DFT results

1. TaNiH in Cmc2₁, element: H: a learned potential, harmonic, on a structure that the potential relaxed and DFT didn't frequency of the softest zone-centre optic mode with a machine-learning interatomic potential (negative when imaginary) 103 1/cm, maximum phonon frequency at Γ from a machine-learned interatomic potential (no NAC) 1648 1/cm, phonon ω_min over cell-doubling q (ML potential, < 0 if imaginary) 17 1/cm, imaginary soft-mode frequency from an ML potential (most negative value, 0 if none) -29 1/cm, maximum phonon frequency (machine-learning potential) 1666 1/cm
2. CsSb5S8 in C2/m: a learned potential, harmonic, on a structure that the potential relaxed and DFT didn't frequency of the softest zone-centre optic mode with a machine-learning interatomic potential (negative when imaginary) -71 1/cm, maximum phonon frequency at Γ from a machine-learned interatomic potential (no NAC) 301 1/cm, phonon ω_min over cell-doubling q (ML potential, < 0 if imaginary) -108 1/cm, imaginary soft-mode frequency from an ML potential (most negative value, 0 if none) -108 1/cm, maximum phonon frequency (machine-learning potential) 319 1/cm
3. Ni₃CdZn₂ in P4/mmm: a learned potential, harmonic, on a structure that the potential relaxed and DFT didn't frequency of the softest zone-centre optic mode with a machine-learning interatomic potential (negative when imaginary) 101 1/cm, maximum phonon frequency at Γ from a machine-learned interatomic potential (no NAC) 245 1/cm, phonon ω_min over cell-doubling q (ML potential, < 0 if imaginary) 35 1/cm, imaginary soft-mode frequency from an ML potential (most negative value, 0 if none) 0 1/cm, maximum phonon frequency (machine-learning potential) 267 1/cm, average vibrational frequency calculated with a machine-learned force field 168 1/cm
4. Ac₂Ni₂Cl in P6̄m2, element: Cl: PET-MAD, harmonic (on a structure that the potential relaxed and DFT didn't) frequency of the softest zone-centre optic mode with a machine-learning interatomic potential (negative when imaginary) 44 1/cm, maximum phonon frequency at Γ from a machine-learned interatomic potential (no NAC) 210 1/cm, phonon ω_min over cell-doubling q (ML potential, < 0 if imaginary) 19 1/cm, imaginary soft-mode frequency from an ML potential (most negative value, 0 if none) 0 1/cm, maximum phonon frequency (machine-learning potential) 210 1/cm, average vibrational frequency calculated with a machine-learned force field 100 1/cm
5. La₂IClO₆ in P1, element: I: a learned potential, harmonic, on a structure that the potential relaxed and DFT didn't frequency of the softest zone-centre optic mode with a machine-learning interatomic potential (negative when imaginary) 77 1/cm, maximum phonon frequency at Γ from a machine-learned interatomic potential (no NAC) 768 1/cm, phonon ω_min over cell-doubling q (ML potential, < 0 if imaginary) 20 1/cm, imaginary soft-mode frequency from an ML potential (most negative value, 0 if none) 0 1/cm, maximum phonon frequency (machine-learning potential) 802 1/cm, average vibrational frequency calculated with a machine-learned force field 339 1/cm
6. Cs₃AuTe₂ in Cmcm, element: Cs: a learned potential, harmonic, on a structure that the potential relaxed and DFT didn't frequency of the softest zone-centre optic mode with a machine-learning interatomic potential (negative when imaginary) -5 1/cm, maximum phonon frequency at Γ from a machine-learned interatomic potential (no NAC) 210 1/cm, phonon ω_min over cell-doubling q (ML potential, < 0 if imaginary) -10 1/cm, imaginary soft-mode frequency from an ML potential (most negative value, 0 if none) -10 1/cm, maximum phonon frequency (machine-learning potential) 214 1/cm
7. CaAl₂O₄ in Pmn2₁: a learned potential, harmonic, on a structure that the potential relaxed and DFT didn't frequency of the softest zone-centre optic mode with a machine-learning interatomic potential (negative when imaginary) 59 1/cm, maximum phonon frequency at Γ from a machine-learned interatomic potential (no NAC) 947 1/cm, phonon ω_min over cell-doubling q (ML potential, < 0 if imaginary) 20 1/cm, maximum phonon frequency (machine-learning potential) 972 1/cm
8. Sr₄GeW₂O₁₂ in R3̄: a learned potential, harmonic, on a structure that the potential relaxed and DFT didn't frequency of the softest zone-centre optic mode with a machine-learning interatomic potential (negative when imaginary) 87 1/cm, maximum phonon frequency at Γ from a machine-learned interatomic potential (no NAC) 905 1/cm, phonon ω_min over cell-doubling q (ML potential, < 0 if imaginary) 49 1/cm, imaginary soft-mode frequency from an ML potential (most negative value, 0 if none) 0 1/cm, maximum phonon frequency (machine-learning potential) 909 1/cm, average vibrational frequency calculated with a machine-learned force field 344 1/cm
9. CsInSnTe4 in C2, element: In: PET-OMAD, harmonic (on a structure that the potential relaxed and DFT didn't) frequency of the softest zone-centre optic mode with a machine-learning interatomic potential (negative when imaginary) 16 1/cm, maximum phonon frequency at Γ from a machine-learned interatomic potential (no NAC) 202 1/cm, phonon ω_min over cell-doubling q (ML potential, < 0 if imaginary) -9 1/cm, imaginary soft-mode frequency from an ML potential (most negative value, 0 if none) -9 1/cm, maximum phonon frequency (machine-learning potential) 204 1/cm
10. Zr₅Pb₃Se in P6₃/mcm: a learned potential, harmonic, on a structure that the potential relaxed and DFT didn't frequency of the softest zone-centre optic mode with a machine-learning interatomic potential (negative when imaginary) 55 1/cm, maximum phonon frequency at Γ from a machine-learned interatomic potential (no NAC) 282 1/cm, phonon ω_min over cell-doubling q (ML potential, < 0 if imaginary) 48 1/cm, imaginary soft-mode frequency from an ML potential (most negative value, 0 if none) 0 1/cm, maximum phonon frequency (machine-learning potential) 282 1/cm, average vibrational frequency calculated with a machine-learned force field 139 1/cm
11. CsKPd in P6₃/mmc, element: Cs: PET-OMAD, harmonic (on a structure that the potential relaxed and DFT didn't) frequency of the softest zone-centre optic mode with a machine-learning interatomic potential (negative when imaginary) -55 1/cm, maximum phonon frequency at Γ from a machine-learned interatomic potential (no NAC) 131 1/cm, phonon ω_min over cell-doubling q (ML potential, < 0 if imaginary) -44 1/cm, imaginary soft-mode frequency from an ML potential (most negative value, 0 if none) -55 1/cm, maximum phonon frequency (machine-learning potential) 134 1/cm
12. SrTc₂N₂ in P3̄m1, element: Tc: a learned potential, harmonic, on a structure that the potential relaxed and DFT didn't frequency of the softest zone-centre optic mode with a machine-learning interatomic potential (negative when imaginary) 141 1/cm, maximum phonon frequency at Γ from a machine-learned interatomic potential (no NAC) 652 1/cm, phonon ω_min over cell-doubling q (ML potential, < 0 if imaginary) 84 1/cm, imaginary soft-mode frequency from an ML potential (most negative value, 0 if none) 0 1/cm, maximum phonon frequency (machine-learning potential) 654 1/cm, average vibrational frequency calculated with a machine-learned force field 323 1/cm
13. NaTl₂ in P6₂22: a learned potential, harmonic, on a structure that the potential relaxed and DFT didn't frequency of the softest zone-centre optic mode with a machine-learning interatomic potential (negative when imaginary) -17 1/cm, maximum phonon frequency at Γ from a machine-learned interatomic potential (no NAC) 158 1/cm, phonon ω_min over cell-doubling q (ML potential, < 0 if imaginary) -13 1/cm, imaginary soft-mode frequency from an ML potential (most negative value, 0 if none) -17 1/cm, maximum phonon frequency (machine-learning potential) 163 1/cm
14. Zr₃Pt₃Sb₄ in I4̄3d, element: Sb: a learned potential, harmonic, on a structure that the potential relaxed and DFT didn't frequency of the softest zone-centre optic mode with a machine-learning interatomic potential (negative when imaginary) 74 1/cm, maximum phonon frequency at Γ from a machine-learned interatomic potential (no NAC) 224 1/cm, phonon ω_min over cell-doubling q (ML potential, < 0 if imaginary) 52 1/cm, imaginary soft-mode frequency from an ML potential (most negative value, 0 if none) 0 1/cm, maximum phonon frequency (machine-learning potential) 224 1/cm, average vibrational frequency calculated with a machine-learned force field 139 1/cm
15. LaNi₅H₃ in P6mm, element: H: PET-OMat, harmonic (on a structure that the potential relaxed and DFT didn't) frequency of the softest zone-centre optic mode with a machine-learning interatomic potential (negative when imaginary) 62 1/cm, maximum phonon frequency at Γ from a machine-learned interatomic potential (no NAC) 1535 1/cm, phonon ω_min over cell-doubling q (ML potential, < 0 if imaginary) 37 1/cm, imaginary soft-mode frequency from an ML potential (most negative value, 0 if none) 0 1/cm, maximum phonon frequency (machine-learning potential) 1541 1/cm, average vibrational frequency calculated with a machine-learned force field 454 1/cm
16. BaBeSi₃O₈ in P2₁, element: Ba: a learned potential, harmonic, on a structure that the potential relaxed and DFT didn't frequency of the softest zone-centre optic mode with a machine-learning interatomic potential (negative when imaginary) 40 1/cm, maximum phonon frequency at Γ from a machine-learned interatomic potential (no NAC) 1261 1/cm, phonon ω_min over cell-doubling q (ML potential, < 0 if imaginary) -33 1/cm, imaginary soft-mode frequency from an ML potential (most negative value, 0 if none) -33 1/cm, maximum phonon frequency (machine-learning potential) 1361 1/cm
17. Li₃YAg₂ in P6/mmm, element: Y: PET-MAD, harmonic, on a structure that the potential relaxed and DFT didn't frequency of the softest zone-centre optic mode with a machine-learning interatomic potential (negative when imaginary) -63 1/cm, maximum phonon frequency at Γ from a machine-learned interatomic potential (no NAC) 494 1/cm, phonon ω_min over cell-doubling q (ML potential, < 0 if imaginary) -66 1/cm, imaginary soft-mode frequency from an ML potential (most negative value, 0 if none) -66 1/cm, maximum phonon frequency (machine-learning potential) 494 1/cm
18. Li₄Pb₇ in Immm: a learned potential, harmonic, on a structure that the potential relaxed and DFT didn't frequency of the softest zone-centre optic mode with a machine-learning interatomic potential (negative when imaginary) 24 1/cm, maximum phonon frequency at Γ from a machine-learned interatomic potential (no NAC) 306 1/cm, phonon ω_min over cell-doubling q (ML potential, < 0 if imaginary) 16 1/cm, imaginary soft-mode frequency from an ML potential (most negative value, 0 if none) 0 1/cm, maximum phonon frequency (machine-learning potential) 309 1/cm, average vibrational frequency calculated with a machine-learned force field 119 1/cm
19. NaNbN₂ in R3̄m: a learned potential, harmonic, on a structure that the potential relaxed and DFT didn't frequency of the softest zone-centre optic mode with a machine-learning interatomic potential (negative when imaginary) -137 1/cm, maximum phonon frequency at Γ from a machine-learned interatomic potential (no NAC) 658 1/cm, phonon ω_min over cell-doubling q (ML potential, < 0 if imaginary) -155 1/cm, imaginary soft-mode frequency from an ML potential (most negative value, 0 if none) -155 1/cm, maximum phonon frequency (machine-learning potential) 730 1/cm
20. KIO₃ in I23: a learned potential, harmonic, on a structure that the potential relaxed and DFT didn't frequency of the softest zone-centre optic mode with a machine-learning interatomic potential (negative when imaginary) -36 1/cm, maximum phonon frequency at Γ from a machine-learned interatomic potential (no NAC) 823 1/cm, phonon ω_min over cell-doubling q (ML potential, < 0 if imaginary) -47 1/cm, imaginary soft-mode frequency from an ML potential (most negative value, 0 if none) -47 1/cm, maximum phonon frequency (machine-learning potential) 836 1/cm
21. HfH₂ in I4/mmm, element: H: PET-MAD, harmonic (on a structure that the potential relaxed and DFT didn't) frequency of the softest zone-centre optic mode with a machine-learning interatomic potential (negative when imaginary) 1126 1/cm, maximum phonon frequency at Γ from a machine-learned interatomic potential (no NAC) 1275 1/cm, phonon ω_min over cell-doubling q (ML potential, < 0 if imaginary) 102 1/cm, imaginary soft-mode frequency from an ML potential (most negative value, 0 if none) 0 1/cm, maximum phonon frequency (machine-learning potential) 1296 1/cm, average vibrational frequency calculated with a machine-learned force field 839 1/cm
22. ClO₂F₇ in C2: a learned potential, harmonic, on a structure that the potential relaxed and DFT didn't frequency of the softest zone-centre optic mode with a machine-learning interatomic potential (negative when imaginary) -24 1/cm, maximum phonon frequency at Γ from a machine-learned interatomic potential (no NAC) 1314 1/cm, phonon ω_min over cell-doubling q (ML potential, < 0 if imaginary) -19 1/cm, imaginary soft-mode frequency from an ML potential (most negative value, 0 if none) -24 1/cm, maximum phonon frequency (machine-learning potential) 1323 1/cm
23. La4Zn3As8 in P-42m: PET-MAD, harmonic, on a structure that the potential relaxed and DFT didn't frequency of the softest zone-centre optic mode with a machine-learning interatomic potential (negative when imaginary) 41 1/cm, maximum phonon frequency at Γ from a machine-learned interatomic potential (no NAC) 209 1/cm, phonon ω_min over cell-doubling q (ML potential, < 0 if imaginary) 30 1/cm, imaginary soft-mode frequency from an ML potential (most negative value, 0 if none) -44 1/cm, maximum phonon frequency (machine-learning potential) 209 1/cm
24. NbAuAl in P63/mmc: PET-MAD, harmonic (on a structure that the potential relaxed and DFT didn't) frequency of the softest zone-centre optic mode with a machine-learning interatomic potential (negative when imaginary) 63 1/cm, maximum phonon frequency at Γ from a machine-learned interatomic potential (no NAC) 319 1/cm, phonon ω_min over cell-doubling q (ML potential, < 0 if imaginary) 9 1/cm, imaginary soft-mode frequency from an ML potential (most negative value, 0 if none) 0 1/cm, maximum phonon frequency (machine-learning potential) 334 1/cm, average vibrational frequency calculated with a machine-learned force field 169 1/cm
25. LiPdH in P4/mmm, element: Pd: a learned potential, harmonic, on a structure that the potential relaxed and DFT didn't frequency of the softest zone-centre optic mode with a machine-learning interatomic potential (negative when imaginary) 317 1/cm, maximum phonon frequency at Γ from a machine-learned interatomic potential (no NAC) 1578 1/cm, phonon ω_min over cell-doubling q (ML potential, < 0 if imaginary) 82 1/cm, imaginary soft-mode frequency from an ML potential (most negative value, 0 if none) 0 1/cm, maximum phonon frequency (machine-learning potential) 1728 1/cm, average vibrational frequency calculated with a machine-learned force field 497 1/cm
26. Na₃BeF₅ in P4/nmm: a learned potential, harmonic, on a structure that the potential relaxed and DFT didn't frequency of the softest zone-centre optic mode with a machine-learning interatomic potential (negative when imaginary) 78 1/cm, maximum phonon frequency at Γ from a machine-learned interatomic potential (no NAC) 867 1/cm, phonon ω_min over cell-doubling q (ML potential, < 0 if imaginary) 27 1/cm, imaginary soft-mode frequency from an ML potential (most negative value, 0 if none) 0 1/cm, maximum phonon frequency (machine-learning potential) 936 1/cm, average vibrational frequency calculated with a machine-learned force field 308 1/cm
27. AgAuBr4 in I4/mcm, element: Ag: PET-MAD, harmonic (on a structure that the potential relaxed and DFT didn't) frequency of the softest zone-centre optic mode with a machine-learning interatomic potential (negative when imaginary) 23 1/cm, maximum phonon frequency at Γ from a machine-learned interatomic potential (no NAC) 222 1/cm, phonon ω_min over cell-doubling q (ML potential, < 0 if imaginary) 21 1/cm, imaginary soft-mode frequency from an ML potential (most negative value, 0 if none) 0 1/cm, maximum phonon frequency (machine-learning potential) 232 1/cm, average vibrational frequency calculated with a machine-learned force field 97 1/cm
28. CaCl2-type PtO₂: PET-MAD, harmonic (on a structure that the potential relaxed and DFT didn't) frequency of the softest zone-centre optic mode with a machine-learning interatomic potential (negative when imaginary) 177 1/cm, maximum phonon frequency at Γ from a machine-learned interatomic potential (no NAC) 732 1/cm, phonon ω_min over cell-doubling q (ML potential, < 0 if imaginary) 98 1/cm, imaginary soft-mode frequency from an ML potential (most negative value, 0 if none) 0 1/cm, maximum phonon frequency (machine-learning potential) 746 1/cm, average vibrational frequency calculated with a machine-learned force field 417 1/cm; vs lab value: PtO2 (α, P-3m1): highest zone-centre phonon = 560 cm⁻¹ (Eg, highest of Raman-active modes only, Raman scattering)
29. CaCuSb in P6₃/mmc, element: Ca: PET-MAD, harmonic (on a structure that the potential relaxed and DFT didn't) frequency of the softest zone-centre optic mode with a machine-learning interatomic potential (negative when imaginary) 58 1/cm, maximum phonon frequency at Γ from a machine-learned interatomic potential (no NAC) 204 1/cm, phonon ω_min over cell-doubling q (ML potential, < 0 if imaginary) 45 1/cm, imaginary soft-mode frequency from an ML potential (most negative value, 0 if none) 0 1/cm, maximum phonon frequency (machine-learning potential) 214 1/cm, average vibrational frequency calculated with a machine-learned force field 131 1/cm
30. LiAuTe in P6₃mc, element: Te: a learned potential, harmonic, on a structure that the potential relaxed and DFT didn't frequency of the softest zone-centre optic mode with a machine-learning interatomic potential (negative when imaginary) 25 1/cm, maximum phonon frequency at Γ from a machine-learned interatomic potential (no NAC) 255 1/cm, phonon ω_min over cell-doubling q (ML potential, < 0 if imaginary) -9 1/cm, imaginary soft-mode frequency from an ML potential (most negative value, 0 if none) -9 1/cm, maximum phonon frequency (machine-learning potential) 278 1/cm
31. AgAu₅ in P4/mmm: PET-MAD, harmonic (on a structure that the potential relaxed and DFT didn't) frequency of the softest zone-centre optic mode with a machine-learning interatomic potential (negative when imaginary) 35 1/cm, maximum phonon frequency at Γ from a machine-learned interatomic potential (no NAC) 143 1/cm, phonon ω_min over cell-doubling q (ML potential, < 0 if imaginary) 17 1/cm, imaginary soft-mode frequency from an ML potential (most negative value, 0 if none) 0 1/cm, maximum phonon frequency (machine-learning potential) 151 1/cm, average vibrational frequency calculated with a machine-learned force field 85 1/cm
32. Zr2SiTe2 in I4/mmm: PET-MAD, harmonic (on a structure that the potential relaxed and DFT didn't) frequency of the softest zone-centre optic mode with a machine-learning interatomic potential (negative when imaginary) -67 1/cm, maximum phonon frequency at Γ from a machine-learned interatomic potential (no NAC) 235 1/cm, phonon ω_min over cell-doubling q (ML potential, < 0 if imaginary) -69 1/cm, imaginary soft-mode frequency from an ML potential (most negative value, 0 if none) -69 1/cm, maximum phonon frequency (machine-learning potential) 235 1/cm